Relaxed structures from a DFT study of the Si vacancy at the Si core of the 90° Shockley partial in SiC (F-43m)

They can include metastable forms and reference structures, such as a clean host or a free molecule. Learned potentials proposed many of the starting structures, and made any amorphous part.

The defect in the dipole's cell (C288Si287, charge +3, net moment 1 μB), relaxed in r2SCAN:
575
Lattice="15.0888 -15.1411 0.0158 16.9147 15.1411 -0.0209 0 0 12.3218" pbc="T T T"
Si 17.479 -12.279 0.011
C 12.06 -10.417 0.01
Si 13.839 -9.779 0.009
Si 19.16 -9.748 0.011
C 8.443 -7.891 0.016
C 13.824 -7.884 0.008
C 19.147 -7.879 0.008
Si 15.607 -7.255 0.007
Si 10.237 -7.248 0.01
Si 20.911 -7.249 0.011
C 15.64 -5.364 0.006
C 20.929 -5.381 0.01
C 10.261 -5.325 0.006
Si 22.702 -4.779 0.024
Si 6.623 -4.702 0.009
Si 12.079 -4.721 0.007
Si 17.429 -4.736 0.005
C 22.752 -2.897 0.023
C 27.855 -2.913 0.004
C 6.58 -2.782 0.003
C 12.16 -2.816 0.008
C 17.526 -2.847 0
Si 14.005 -2.207 0.005
C 14.215 -0.314 0.01
Si 16.055 0.323 -0.004
Si 6.266 0.406 0.037
Si 10.858 0.483 0.008
C 16.249 2.208 -0.001
C 27.277 2.156 0.002
Si 18.067 2.84 -0.006
Si 12.797 2.888 -0.002
C 18.145 4.731 -0.001
C 23.547 4.675 0.026
C 12.844 4.75 0.004
Si 19.947 5.35 0.002
Si 25.352 5.319 0.002
Si 9.351 5.412 -0.001
Si 14.622 5.374 0.001
C 9.345 7.256 0.002
C 14.633 7.251 0.004
C 19.969 7.252 -0.001
Si 11.111 7.866 0.021
Si 16.403 7.886 -0.003
Si 21.762 7.88 0.004
C 11.087 9.723 0.047
C 16.372 9.775 -0.008
C 21.749 9.795 -0.008
Si 12.835 10.361 0.004
Si 18.138 10.405 -0.012
Si 23.542 2.749 0.062
Si 24.525 -2.319 0.169
C 25.06 -0.498 0.603
C 26.597 -0.492 1.311
C 13.07 -12.937 1.54
Si 14.828 -12.295 1.544
C 14.749 -10.408 1.546
C 20.054 -10.382 1.546
Si 16.511 -9.77 1.547
C 16.495 -7.886 1.546
Si 12.927 -7.258 1.549
Si 18.264 -7.252 1.548
C 12.958 -5.352 1.549
C 18.292 -5.373 1.544
C 7.549 -5.314 1.548
Si 20.066 -4.751 1.548
Si 9.355 -4.673 1.536
Si 14.765 -4.734 1.546
C 20.143 -2.87 1.539
C 3.849 -2.819 1.545
C 14.858 -2.839 1.545
C 9.38 -2.731 1.515
Si 5.635 -2.181 1.549
Si 11.258 -2.178 1.531
Si 16.681 -2.211 1.538
C 22.163 -0.383 1.486
C 5.413 -0.279 1.54
C 11.48 -0.28 1.54
C 16.898 -0.323 1.523
Si 3.519 0.348 1.531
Si 13.384 0.346 1.543
Si 18.74 0.308 1.496
Si 30.192 0.312 1.5
C 3.302 2.226 1.529
C 13.594 2.22 1.54
C 18.942 2.195 1.526
C 8.447 2.49 1.532
Si 26.272 2.721 1.548
Si 15.401 2.849 1.538
Si 20.786 2.799 1.53
Si 5.022 2.899 1.522
Si 10.194 2.95 1.55
C 15.479 4.733 1.541
C 20.84 4.703 1.54
C 26.246 4.66 1.537
C 10.223 4.803 1.541
Si 6.711 5.409 1.534
Si 11.992 5.392 1.549
Si 17.268 5.365 1.538
C 22.666 7.243 1.547
C 17.289 7.256 1.538
Si 13.753 7.879 1.547
Si 19.072 7.884 1.537
C 13.722 9.753 1.546
C 19.05 9.784 1.531
Si 15.472 10.397 1.533
Si 20.83 10.415 1.531
C 15.388 12.283 1.518
Si 17.128 12.927 1.514
C 16.928 14.821 1.5
Si 11.132 -9.81 1.551
C 11.129 -7.89 1.55
C 21.784 -7.882 1.551
Si 7.543 -7.25 1.557
Si 23.551 -7.28 1.556
C 23.545 -5.439 1.561
Si 25.296 -4.829 1.625
Si 21.921 -2.271 1.552
Si 26.971 -2.326 1.551
Si 22.651 5.317 1.565
C 11.992 7.249 1.557
C 25.267 -2.99 1.714
C 24.383 2.103 1.654
Si 23.916 0.231 1.866
C 29.299 -0.336 3.001
Si 21.329 0.266 3.015
Si 27.41 0.264 2.956
Si 14.477 12.917 3.049
C 15.74 -12.928 3.081
Si 17.481 -12.282 3.083
C 12.057 -10.425 3.087
C 17.409 -10.405 3.086
Si 13.837 -9.784 3.085
Si 19.157 -9.759 3.087
C 8.441 -7.895 3.095
C 13.824 -7.888 3.086
C 19.139 -7.893 3.087
Si 15.607 -7.257 3.085
Si 20.898 -7.265 3.088
Si 10.234 -7.244 3.089
C 15.641 -5.367 3.084
C 20.904 -5.414 3.088
C 10.25 -5.311 3.085
Si 22.67 -4.839 3.093
Si 6.645 -4.679 3.091
Si 12.069 -4.709 3.087
Si 17.428 -4.738 3.083
C 22.674 -3.016 3.088
C 17.522 -2.851 3.078
C 27.858 -2.899 3.098
C 12.13 -2.797 3.087
C 6.629 -2.719 3.087
Si 2.888 -2.21 3.075
Si 13.989 -2.202 3.082
Si 19.317 -2.226 3.076
Si 8.508 -2.106 3.079
C 2.678 -0.311 3.057
C 14.197 -0.312 3.078
C 19.526 -0.338 3.053
Si 0.85 0.324 3.055
Si 16.054 0.323 3.067
Si 10.639 0.411 3.057
Si 6.051 0.468 3.08
C 16.253 2.207 3.071
C 21.649 2.152 3.093
C 27.253 2.161 3.06
C 5.888 2.291 3.083
C 10.979 2.262 3.083
Si 18.07 2.836 3.068
Si 29.041 2.816 3.055
Si 7.611 2.95 3.084
Si 12.769 2.866 3.086
C 12.838 4.74 3.088
C 18.147 4.729 3.075
C 23.543 4.673 3.126
C 7.587 4.804 3.086
Si 19.95 5.348 3.079
Si 25.351 5.315 3.084
Si 9.349 5.416 3.083
Si 14.616 5.368 3.083
C 14.63 7.247 3.084
C 9.342 7.261 3.086
C 19.973 7.255 3.077
Si 11.113 7.859 3.104
Si 16.4 7.883 3.079
Si 21.767 7.885 3.083
C 11.096 9.706 3.129
C 16.369 9.771 3.073
C 21.76 9.81 3.073
Si 12.834 10.364 3.092
Si 18.133 10.402 3.068
C 18.047 12.296 3.056
C 8.791 -0.246 3.175
Si 23.531 2.75 3.183
Si 24.356 -2.343 3.266
C 23.839 -0.512 3.73
C 22.295 -0.502 4.402
C 26.742 -0.38 4.542
C 13.054 -12.94 4.616
Si 14.818 -12.3 4.618
C 14.743 -10.412 4.625
C 20.047 -10.377 4.632
Si 11.151 -9.788 4.629
Si 16.507 -9.773 4.625
C 11.14 -7.878 4.626
C 16.492 -7.889 4.626
C 21.781 -7.869 4.632
Si 7.541 -7.256 4.636
Si 12.933 -7.252 4.625
Si 18.261 -7.255 4.625
Si 23.55 -7.268 4.642
C 18.286 -5.379 4.625
C 23.547 -5.42 4.646
C 7.545 -5.322 4.633
C 12.963 -5.35 4.621
Si 20.059 -4.764 4.625
Si 9.354 -4.684 4.636
Si 14.767 -4.732 4.622
C 20.129 -2.893 4.62
C 3.828 -2.832 4.617
C 14.861 -2.838 4.616
C 9.37 -2.744 4.648
Si 21.903 -2.327 4.61
Si 26.966 -2.269 4.628
Si 5.6 -2.191 4.611
Si 11.255 -2.157 4.642
Si 16.68 -2.209 4.615
C 5.319 -0.287 4.598
C 11.478 -0.255 4.631
C 16.889 -0.321 4.606
Si 3.476 0.347 4.593
Si 13.374 0.348 4.622
Si 18.715 0.313 4.595
Si 30.166 0.309 4.559
C 3.285 2.227 4.61
C 13.612 2.224 4.618
C 18.929 2.2 4.612
Si 15.409 2.849 4.614
Si 20.765 2.812 4.617
Si 26.344 2.801 4.633
Si 5.001 2.902 4.626
Si 10.214 2.959 4.63
C 15.485 4.734 4.62
C 20.832 4.712 4.624
C 26.282 4.705 4.619
C 10.218 4.799 4.624
Si 22.643 5.326 4.646
Si 6.701 5.423 4.617
Si 11.993 5.393 4.632
Si 17.272 5.363 4.617
C 11.991 7.249 4.641
C 22.661 7.245 4.628
C 17.289 7.254 4.618
Si 13.755 7.877 4.627
Si 19.071 7.878 4.617
C 13.724 9.748 4.625
C 19.044 9.778 4.61
Si 15.471 10.398 4.612
Si 20.821 10.405 4.61
C 15.384 12.288 4.596
Si 17.124 12.928 4.592
C 16.916 14.822 4.565
Si 25.305 -4.817 4.683
C 25.282 -2.969 4.738
Si 8.416 0.533 4.691
C 24.56 2.138 4.738
C 8.452 2.345 4.655
Si 24.991 0.258 4.95
Si 21.501 0.258 6.044
Si 8.317 -2.178 6.148
C 2.671 -0.315 6.14
C 14.231 -0.312 6.146
C 19.609 -0.34 6.097
C 29.38 -0.338 6.118
Si 0.829 0.324 6.135
Si 16.057 0.324 6.143
Si 27.576 0.263 6.076
C 21.68 2.153 6.134
Si 29.052 2.826 6.15
Si 18.134 10.403 6.149
C 18.047 12.298 6.138
Si 14.482 12.909 6.138
C 15.729 -12.929 6.16
Si 17.466 -12.279 6.16
C 12.061 -10.419 6.169
C 17.405 -10.4 6.166
Si 13.839 -9.78 6.168
Si 19.152 -9.744 6.165
C 8.443 -7.894 6.176
C 13.825 -7.885 6.166
C 19.144 -7.876 6.168
Si 10.239 -7.254 6.168
Si 15.608 -7.255 6.166
Si 20.908 -7.243 6.171
C 15.64 -5.364 6.164
C 20.927 -5.377 6.171
C 10.265 -5.333 6.162
Si 22.701 -4.777 6.184
Si 6.601 -4.728 6.169
Si 12.08 -4.72 6.16
Si 17.429 -4.735 6.163
C 22.753 -2.896 6.184
C 27.856 -2.911 6.165
C 6.527 -2.824 6.165
C 12.165 -2.816 6.153
C 17.525 -2.846 6.157
Si 2.889 -2.216 6.158
Si 14.01 -2.201 6.155
Si 19.327 -2.222 6.15
C 7.761 -0.307 6.161
Si 6.036 0.376 6.171
C 16.257 2.209 6.154
C 27.278 2.155 6.162
C 5.887 2.257 6.158
C 11.072 2.364 6.167
Si 23.542 2.748 6.223
Si 18.068 2.839 6.152
Si 12.829 2.914 6.163
Si 7.584 2.987 6.163
C 18.146 4.729 6.159
C 23.547 4.674 6.187
C 7.579 4.819 6.156
C 12.866 4.774 6.169
Si 19.946 5.346 6.163
Si 25.352 5.317 6.163
Si 9.348 5.42 6.161
Si 14.633 5.386 6.163
C 19.965 7.246 6.16
C 9.343 7.261 6.164
C 14.639 7.26 6.166
Si 11.11 7.869 6.182
Si 16.405 7.889 6.159
Si 21.755 7.869 6.165
C 11.087 9.726 6.208
C 16.371 9.776 6.153
C 21.733 9.776 6.154
Si 12.835 10.363 6.164
Si 24.526 -2.319 6.33
Si 10.879 0.527 6.254
C 25.061 -0.497 6.764
Si 8.765 0.557 7.415
C 26.599 -0.491 7.472
C 22.161 -0.382 7.646
C 13.069 -12.937 7.702
Si 14.825 -12.295 7.705
C 14.747 -10.408 7.707
C 20.041 -10.371 7.705
Si 11.133 -9.812 7.712
Si 16.509 -9.769 7.708
C 11.131 -7.893 7.709
C 16.494 -7.885 7.707
C 21.778 -7.872 7.712
Si 7.545 -7.254 7.718
Si 12.929 -7.259 7.707
Si 18.263 -7.25 7.708
Si 23.548 -7.275 7.717
C 12.961 -5.354 7.705
C 18.29 -5.371 7.705
C 23.544 -5.435 7.722
C 7.551 -5.315 7.706
Si 9.364 -4.683 7.685
Si 14.767 -4.733 7.704
Si 20.065 -4.748 7.709
C 20.142 -2.867 7.7
C 3.828 -2.832 7.709
C 14.863 -2.836 7.7
C 9.396 -2.731 7.651
Si 21.92 -2.27 7.713
Si 26.971 -2.325 7.713
Si 5.602 -2.198 7.715
Si 11.312 -2.171 7.685
Si 16.684 -2.208 7.695
C 5.292 -0.296 7.719
C 11.677 -0.295 7.724
C 16.904 -0.32 7.678
Si 3.435 0.35 7.694
Si 13.464 0.338 7.706
Si 18.742 0.31 7.654
Si 30.192 0.313 7.663
C 3.273 2.229 7.69
C 13.632 2.222 7.702
C 18.945 2.196 7.686
C 8.46 2.357 7.662
Si 26.273 2.72 7.709
Si 20.787 2.799 7.691
Si 4.984 2.915 7.665
Si 15.421 2.853 7.699
Si 10.213 2.986 7.689
C 15.49 4.737 7.702
C 20.841 4.703 7.701
C 26.246 4.659 7.698
C 10.223 4.818 7.707
Si 22.652 5.316 7.726
Si 6.697 5.425 7.691
Si 11.998 5.402 7.706
Si 17.274 5.366 7.7
C 22.666 7.241 7.708
C 11.993 7.256 7.719
C 17.29 7.257 7.7
Si 13.755 7.883 7.707
Si 19.071 7.881 7.698
C 13.722 9.757 7.708
C 19.044 9.779 7.693
Si 15.472 10.399 7.694
Si 20.82 10.406 7.692
C 15.387 12.285 7.68
Si 17.126 12.928 7.677
C 16.93 14.823 7.665
Si 25.296 -4.828 7.787
C 24.383 2.103 7.815
C 25.267 -2.988 7.876
Si 23.915 0.231 8.026
C 8.946 -0.238 9.111
Si 27.41 0.265 9.118
C 15.734 -12.927 9.247
C 12.057 -10.425 9.249
C 17.405 -10.402 9.25
Si 13.837 -9.784 9.248
C 13.824 -7.887 9.248
C 19.137 -7.89 9.25
Si 15.607 -7.256 9.247
Si 10.237 -7.246 9.247
C 15.64 -5.365 9.245
C 10.257 -5.314 9.239
Si 6.654 -4.675 9.248
Si 12.078 -4.718 9.245
Si 17.428 -4.737 9.245
C 22.673 -3.015 9.249
C 12.156 -2.81 9.246
C 17.521 -2.848 9.24
C 6.649 -2.699 9.239
Si 2.887 -2.212 9.245
Si 14.013 -2.201 9.244
Si 19.316 -2.224 9.238
Si 8.556 -2.132 9.219
C 2.668 -0.308 9.247
C 19.525 -0.336 9.215
C 29.3 -0.335 9.165
Si 0.839 0.326 9.231
Si 16.084 0.324 9.237
Si 21.329 0.267 9.177
Si 10.859 0.39 9.223
Si 5.817 0.504 9.237
C 16.267 2.21 9.238
C 27.253 2.161 9.222
C 5.864 2.306 9.222
C 11.005 2.26 9.225
Si 18.078 2.839 9.233
Si 29.041 2.817 9.218
Si 12.795 2.874 9.234
Si 7.603 2.962 9.192
C 12.844 4.745 9.245
C 18.152 4.732 9.238
C 7.58 4.802 9.224
Si 25.352 5.315 9.246
Si 9.344 5.423 9.239
Si 14.623 5.372 9.241
Si 19.954 5.35 9.241
C 14.632 7.249 9.245
C 9.338 7.264 9.248
C 19.976 7.258 9.238
Si 16.402 7.884 9.239
Si 21.771 7.888 9.243
C 16.369 9.773 9.235
C 21.766 9.816 9.232
Si 18.133 10.402 9.231
C 18.047 12.297 9.221
Si 14.477 12.918 9.212
Si 17.471 -12.277 9.251
Si 19.152 -9.755 9.251
C 8.443 -7.894 9.256
Si 20.896 -7.262 9.251
C 20.903 -5.411 9.25
Si 22.67 -4.837 9.255
C 27.858 -2.899 9.26
C 14.257 -0.311 9.254
C 21.649 2.153 9.255
Si 23.531 2.751 9.345
C 23.544 4.674 9.288
Si 11.112 7.861 9.264
C 11.095 9.707 9.291
Si 12.834 10.365 9.254
Si 24.356 -2.343 9.428
C 23.839 -0.512 9.891
C 22.295 -0.501 10.563
C 26.741 -0.38 10.703
Si 30.165 0.31 10.726
Si 8.482 0.555 10.668
C 8.437 2.352 10.737
C 16.914 14.822 10.738
C 13.054 -12.939 10.78
Si 14.819 -12.298 10.786
C 14.744 -10.41 10.789
C 20.05 -10.376 10.793
Si 11.151 -9.787 10.791
Si 16.508 -9.772 10.791
C 11.14 -7.876 10.789
C 16.492 -7.889 10.789
C 21.782 -7.873 10.791
Si 12.933 -7.252 10.788
Si 18.261 -7.255 10.79
Si 23.55 -7.268 10.804
Si 7.545 -7.25 10.797
C 12.963 -5.351 10.786
C 18.286 -5.379 10.788
C 23.546 -5.421 10.807
C 7.554 -5.311 10.791
Si 20.059 -4.764 10.788
Si 25.305 -4.817 10.845
Si 9.366 -4.683 10.79
Si 14.769 -4.733 10.786
C 20.129 -2.892 10.782
C 3.852 -2.817 10.778
C 14.864 -2.839 10.786
C 9.408 -2.746 10.791
Si 21.903 -2.327 10.772
Si 26.965 -2.269 10.79
Si 5.638 -2.178 10.779
Si 11.285 -2.19 10.796
Si 16.683 -2.208 10.782
C 5.396 -0.272 10.812
C 11.539 -0.284 10.801
C 16.898 -0.32 10.782
Si 13.433 0.349 10.789
Si 18.721 0.313 10.764
Si 3.479 0.357 10.789
C 3.292 2.232 10.776
C 13.61 2.223 10.781
C 18.932 2.201 10.777
Si 20.767 2.814 10.78
Si 26.344 2.802 10.795
Si 5.008 2.909 10.801
Si 15.414 2.852 10.777
Si 10.2 2.954 10.756
C 15.485 4.735 10.781
C 20.834 4.715 10.786
C 26.282 4.706 10.781
C 10.216 4.791 10.775
Si 22.645 5.33 10.808
Si 6.706 5.418 10.771
Si 11.989 5.389 10.786
Si 17.274 5.365 10.779
C 11.99 7.245 10.8
C 17.292 7.257 10.779
C 22.665 7.251 10.789
Si 13.753 7.875 10.786
Si 19.075 7.883 10.778
C 13.724 9.746 10.787
C 19.052 9.785 10.77
Si 15.471 10.398 10.773
Si 20.832 10.416 10.771
C 15.384 12.288 10.759
Si 17.124 12.928 10.757
C 25.282 -2.969 10.899
C 24.56 2.139 10.899
Si 24.99 0.258 11.111
C 8.1 -0.276 12.158
Si 21.503 0.258 12.207
Si 27.574 0.263 12.237
C 15.738 -12.928 12.324
C 17.411 -10.4 12.33
Si 2.904 -2.212 12.322
Si 19.328 -2.222 12.314
Si 8.392 -2.127 12.301
C 2.693 -0.314 12.32
C 19.612 -0.34 12.262
C 29.376 -0.339 12.281
Si 0.84 0.326 12.305
C 21.681 2.154 12.296
C 5.917 2.259 12.313
C 10.997 2.3 12.312
Si 29.052 2.828 12.312
Si 7.607 2.962 12.309
C 7.59 4.811 12.306
C 18.056 12.301 12.298
Si 14.481 12.908 12.299
